DFT results

With r2SCAN, we obtain for DyNiBi (F-43m) an rms vibrational amplitude of dysprosium along a single axis at T = 0 K of 0.032 Å, an rms vibrational amplitude of nickel along a single axis at T = 0 K of 0.045 Å and an rms vibrational amplitude of bismuth along a single axis at T = 0 K of 0.030 Å. Calculations on tetragonal AlCaGeF (P4/nmm) with r2SCAN yield an rms vibrational amplitude of calcium along a single axis at T = 0 K of 0.054 Å, an rms vibrational amplitude of aluminum along a single axis at T = 0 K of 0.053 Å, an rms vibrational amplitude of germanium along a single axis at T = 0 K of 0.043 Å and an rms vibrational amplitude of fluorine along a single axis at T = 0 K of 0.063 Å. Calculations on orthorhombic MnYS3 (Pnma) with r2SCAN yield an rms vibrational amplitude of yttrium along a single axis at T = 0 K of 0.042 Å, an rms vibrational amplitude of manganese along a single axis at T = 0 K of 0.047 Å and an rms vibrational amplitude of sulfur along a single axis at T = 0 K of 0.052 Å. Calculations on YPSe2S2 (P-1) with r2SCAN+rVV10 yield an rms vibrational amplitude of yttrium along a single axis at T = 0 K of 0.045 Å, an rms vibrational amplitude of phosphorus along a single axis at T = 0 K of 0.049 Å, an rms vibrational amplitude of selenium along a single axis at T = 0 K of 0.047 Å and an rms vibrational amplitude of sulfur along a single axis at T = 0 K of 0.058 Å. With r2SCAN, we obtain for CaCu6O8 (Fm-3m) an rms vibrational amplitude of calcium along a single axis at T = 0 K of 0.043 Å, an rms vibrational amplitude of copper along a single axis at T = 0 K of 0.039 Å and an rms vibrational amplitude of oxygen along a single axis at T = 0 K of 0.053 Å. Calculations on tetragonal YbCs2Cl4 (I4/mmm) with r2SCAN+rVV10 yield an rms vibrational amplitude of cesium along a single axis at T = 0 K of 0.053 Å, an rms vibrational amplitude of ytterbium along a single axis at T = 0 K of 0.038 Å and an rms vibrational amplitude of chlorine along a single axis at T = 0 K of 0.071 Å. With r2SCAN, we obtain for tetragonal GaZn2AgO4 (I-42m) an rms vibrational amplitude of silver along a single axis at T = 0 K of 0.050 Å, an rms vibrational amplitude of zinc along a single axis at T = 0 K of 0.044 Å, an rms vibrational amplitude of gallium along a single axis at T = 0 K of 0.039 Å and an rms vibrational amplitude of oxygen along a single axis at T = 0 K of 0.056 Å. With r2SCAN, we obtain for hexagonal Ti5P3 (P63/mcm) an rms vibrational amplitude of titanium along a single axis at T = 0 K of 0.042 Å and an rms vibrational amplitude of phosphorus along a single axis at T = 0 K of 0.045 Å. With r2SCAN, we obtain for calcite-type GaBO3 (R-3c) an rms vibrational amplitude of gallium along a single axis at T = 0 K of 0.035 Å, an rms vibrational amplitude of boron along a single axis at T = 0 K of 0.049 Å and an rms vibrational amplitude of oxygen along a single axis at T = 0 K of 0.050 Å. Calculations on beta-CdC2O4 with r2SCAN yield an rms vibrational amplitude of cadmium along a single axis at T = 0 K of 0.041 Å, an rms vibrational amplitude of carbon along a single axis at T = 0 K of 0.054 Å and an rms vibrational amplitude of oxygen along a single axis at T = 0 K of 0.064 Å. Calculations on FeU2S5 (C2/c) with r2SCAN yield an rms vibrational amplitude of iron along a single axis at T = 0 K of 0.050 Å, an rms vibrational amplitude of uranium along a single axis at T = 0 K of 0.031 Å and an rms vibrational amplitude of sulfur along a single axis at T = 0 K of 0.051 Å. Calculations on orthorhombic NiTeO4 (Imma) with r2SCAN+U yield an rms vibrational amplitude of nickel along a single axis at T = 0 K of 0.040 Å, an rms vibrational amplitude of tellurium along a single axis at T = 0 K of 0.030 Å and an rms vibrational amplitude of oxygen along a single axis at T = 0 K of 0.053 Å. With r2SCAN, we obtain for Rh2Al9 (P21/c) an rms vibrational amplitude of rhodium along a single axis at T = 0 K of 0.032 Å and an rms vibrational amplitude of aluminum along a single axis at T = 0 K of 0.056 Å. Calculations on monoclinic Bi2SiO5 (C2/c) with r2SCAN yield an rms vibrational amplitude of bismuth along a single axis at T = 0 K of 0.033 Å, an rms vibrational amplitude of silicon along a single axis at T = 0 K of 0.043 Å and an rms vibrational amplitude of oxygen along a single axis at T = 0 K of 0.065 Å. Calculations on cubic ordered Na1.5Li1.5FeF6 (Ia-3d) with r2SCAN+U yield an rms vibrational amplitude of sodium along a single axis at T = 0 K of 0.070 Å, an rms vibrational amplitude of lithium along a single axis at T = 0 K of 0.080 Å, an rms vibrational amplitude of iron along a single axis at T = 0 K of 0.043 Å and an rms vibrational amplitude of fluorine along a single axis at T = 0 K of 0.066 Å. Calculations on orthorhombic Au4CdK2S4 (Ibam) with r2SCAN yield an rms vibrational amplitude of potassium along a single axis at T = 0 K of 0.069 Å, an rms vibrational amplitude of cadmium along a single axis at T = 0 K of 0.049 Å, an rms vibrational amplitude of gold along a single axis at T = 0 K of 0.044 Å and an rms vibrational amplitude of sulfur along a single axis at T = 0 K of 0.056 Å.